diamond (carbon) by LCBOP (force field) (remark: doubtful: it includes the strain energy of another functional's geometry) => energy relative to the R-3m (form 1) phase 24.78 meV atom⁻¹